Task: estimate the r²SCAN+U result for triclinic BiMn2SnO6 (P1, no. 1).
Answer: linear pressure coefficient of Eg -29.3 meV/GPa, computed band gap volume deformation potential 3.68 eV, computed hydrostatic deformation potential of the lowest direct gap (dE/d ln V) 3.30 eV, d(log moment)/d(log volume) 0.15 and B 126 GPa